First-principles data

AlLiMgS$_4$Zn(101) (I$\bar{4}$, tetragonal) was studied in r2SCAN, where its γ$_{surf}$ equals 0.67 J/m2.
Within r²SCAN+rVV10, the (010) surface of Cs2CdSe2 (Ibam) is found to have a γ$_{surf}$ of 0.21 J/m2.
Within r²SCAN+rVV10, Bi$_7$Li$_6$Te$_{14}$(0001) (R$\bar{3}$, rhombohedral) is found to have a γ$_{surf}$ of 0.32 J/m2.
Ga$_2$InSc$_2$(310) (P4/mbm, tetragonal) was studied in r2SCAN, where its γ$_{surf}$ equals 1.23 J/m2.
Within r²SCAN+rVV10, BiNa$_7$S$_2$(110) (I4$_1$md, tetragonal) is found to have a γ$_{surf}$ of 0.48 J/m2.
Within r2SCAN, Al$_3$BC(010) (Pnma, orthorhombic) is found to have a γ$_{surf}$ of 1.97 J/m2.
O$_{12}$SrTi$_4$Zn$_3$(100) (Im$\bar{3}$, cubic) was studied in r2SCAN, where its γ$_{surf}$ equals 1.77 J/m2.
Ni$_2$O$_4$Si spinel(100) was studied in r2SCAN, where its γ$_{surf}$ equals 1.55 J/m2.
Within r2SCAN, Rh$_3$Ta$_4$(0001) (P6/mmm, hexagonal) is found to have a γ$_{surf}$ of 2.45 J/m2.
Ga$_3$GeTa$_2$(001) (Amm2, orthorhombic) was studied in r2SCAN, where its γ$_{surf}$ equals 1.55 J/m2.
Within r²SCAN+rVV10, CsLa$_3$SnTe$_3$(101) (P2/m, monoclinic) is found to have a γ$_{surf}$ of 0.52 J/m2.
B$_3$BeBiO$_7$(100) (Pc, monoclinic) was studied in r2SCAN, where its γ$_{surf}$ equals 1.14 J/m2.
Within r2SCAN, Ag$_3$O$_{12}$Ta$_4$(110) (Im$\bar{3}$, cubic) is found to have a γ$_{surf}$ of 1.15 J/m2.
Within r²SCAN+rVV10, the (001) surface of HfWSe4Cl2 (C2) is found to have a γ$_{surf}$ of 0.14 J/m2.
Within r2SCAN, the (211) surface of Sr2HfGeO6 (Fm-3m) is found to have a γ$_{surf}$ of 1.49 J/m2.
Within r²SCAN+rVV10, the (31-1) surface of Zn2Sn2SbP3 (C2) (remark: may be polar) is found to have a γ$_{surf}$ of 0.86 J/m2.